Simulation summary

BaZrPI (R3m), -2.4% (10-10) biaxial strain; GGA-PBE (remark: doubtful); DOS within ~0.2 eV of EF 0.322 states/eV per atom
Ba2FeTeO6 (Fm-3m); GGA-PBEsol (remark: doubtful); DOS within ~0.2 eV of EF 0.170 states/eV per atom; near-EF spin polarization -81.72 %
NiCdGe8 (C222); DFT-LDA; DOS within ~0.2 eV of EF 0.394 states/eV per atom
AgLiCuS2 (I-4m2); GGA-PBEsol; DOS within ~0.2 eV of EF 0.552 states/eV per atom
RuCoPtNi (Pmmm), at the lattice parameters of FeCoPtNi; GGA-PBEsol; DOS within ~0.2 eV of EF 1.573 states/eV per atom; near-EF spin polarization -13.02 %; maximum spin magnetic moment on a single atom 1.128 μ_B
MgMnBi2 (P4/nmm); GGA-PBEsol; DOS within ~0.2 eV of EF 0.640 states/eV per atom; maximum spin magnetic moment on a single atom 3.389 μ_B
CoNiSbI (P3m1); DFT-LDA; DOS within ~0.2 eV of EF 0.797 states/eV per atom; avg. Fermi velocity vF 2.898 10⁵ m/s
Hf5Al2C3 (R-3m); rSCAN (remark: doubtful); DOS within ~0.2 eV of EF 0.220 states/eV per atom
CdMnO2 (R-3m); r²SCAN (remark: doubtful); DOS within ~0.2 eV of EF 0.071 states/eV per atom; near-EF spin polarization 87.44 %
PdCu3As2 (P-4m2); DFT-LDA; DOS within ~0.2 eV of EF 0.344 states/eV per atom
In2NSb (P3m1); GGA-PBE (remark: doubtful); DOS within ~0.2 eV of EF 0.250 states/eV per atom; avg. Fermi velocity vF 8.139 10⁵ m/s
Fe4RhCo3 (P4/mmm), -3.6% (001) biaxial strain; optB88-vdW; DOS within ~0.2 eV of EF 0.907 states/eV per atom; near-EF spin polarization -61.05 %; maximum spin magnetic moment on a single atom 2.790 μ_B